Simulation summary

crystal; symmetry; system; theory; remark; result
MgSn(BO3)2; R-3; Si on B's site; r2SCAN with HSE06 band edges; -; "(0/1+) thermodynamic transition level above the valence band edge 4.46 eV; (0/1+) thermodynamic transition level below the conduction band edge 1.38 eV; (1−/0) thermodynamic transition level above the valence band edge 5.65 eV; (1−/0) thermodynamic transition level below the conduction band edge 0.19 eV"
TiSb3S8; R-3m, rhombohedral; -; r2SCAN+rVV10; -; "Ti–S nearest-neighbor distance 2.45 Å; Sb–S nearest-neighbor distance 2.60 Å"
(110) Mn2SiO4 olivine surface; -; terminated by 2 O over SiO; r2SCAN+U; -; surface formation energy 1.30 J/m²
chalcopyrite MgGeAs2; -; substitutional O on the As site, Δμ at the growth limit of lowest defect ΔH_f; r2SCAN with HSE06 band edges; -; "formation energy in the +1 charge state with the Fermi level at the valence band maximum 2.73 eV; formation energy in the 0 charge state with the Fermi level at the valence band maximum 2.75 eV; formation energy in the -1 charge state with the Fermi level at the valence band maximum 3.46 eV"
PdSeO3; P2_1/m, monoclinic; Pd self-interstitial, chemical potentials set by the host's decomposition products; r2SCAN+rVV10 with HSE06 band edges; -; formation energy with the Fermi level at midgap 1.77 eV
CdZn7Se8; F-43m, cubic; Cd-site vacancy; r2SCAN with HSE06 band edges; further charges may be stable; "number of singly occupied orbitals in the +2 charge state 0.00; number of singly occupied orbitals in the -1 charge state 1; number of singly occupied orbitals in the -2 charge state 0.00"
(11-20) SrSiTeO6 surface; P312, trigonal; terminated by O over O and O; DFT-r2SCAN; -; "energy of occupied surface states above the valence band maximum 1.13 eV; surface LUMO depth below the bulk conduction band minimum 0.77 eV; isotropic surface stress f (tensile positive) 1.1 N/m"
low quartz (SiO2); -; complex of substitutional C on the Si site and substitutional Ga on the Si site; DFT-HSE06; the host may rearrange around C_Si–Ga_Si(+1); total magnetization for charge state q = +1 2 Bohr magnetons
(11-21) CdI2-type TiCl2 surface; P-3m1, trigonal; terminated by half a plane of Cl over half a plane of Ti, half a plane of Cl and Cl, from the bulk band edges; r2SCAN+U+rVV10; -; electron affinity (EA) 2.87 eV
(101) Os2Al3 surface; I4/mmm, tetragonal; terminated by half a plane of Al over Al and Os; DFT-r2SCAN; -; perpendicular relaxation of the outermost aluminum atoms away from the slab's central plane -0.37 Å
Mg2VO4; I4_1/amd, tetragonal; neutral O-site vacancy, O-rich regime; r2SCAN+U; -; change in total magnetic moment 2 Bohr magnetons
Ge; -; complex of substitutional C and H in an interstitial position; DFT-HSE06; -; "pair binding energy (p-type limit, E_F = E_v, positive means attraction) 0.91 eV; pair binding energy (E_F = E_v + E_g/2, positive means attraction) 1.28 eV; pair binding energy (n-type limit, E_F = E_c, positive means attraction) 1.33 eV; pair binding energy (neutral pair from neutral constituents, positive means attraction) 1.58 eV"
Sr3HgBr8; R-3m, rhombohedral; -; r2SCAN+rVV10; -; "electron affinity (EA) of a single layer 4.90 eV; monolayer thickness excluding van der Waals radii 3.27 Å; lattice strain on going from bulk to free-standing monolayer -1.2 %; basal spacing of the crystal 6.07 Å; shortest interatomic distance between layers 3.81 Å"
ZnPdF6; R-3, rhombohedral; -; r2SCAN with HSE06 band edges; only lower bounds; "p-type Fermi-level pinning energy relative to the valence band maximum -0.11 eV; n-type doping limit (E_CBM − E_F) -0.20 eV"
Al2Ge2O7; C2/c, monoclinic; substitutional Mg on the Al site; DFT-HSE06; -; "(2+/3+) thermodynamic transition level above the valence band edge 0.82 eV; (2+/3+) thermodynamic transition level below the conduction band edge 4.80 eV; (1−/0) thermodynamic transition level above the valence band edge 1.28 eV; (1−/0) thermodynamic transition level below the conduction band edge 4.34 eV"
MgCuAs; P4/nmm, tetragonal; Mg-site vacancy; r2SCAN with HSE06 band edges; -; "(1−/0) thermodynamic transition level above the valence band edge 0.01 eV; (1−/0) thermodynamic transition level below the conduction band edge 0.22 eV; (2−/1−) thermodynamic transition level above the valence band edge 0.02 eV; (2−/1−) thermodynamic transition level below the conduction band edge 0.21 eV"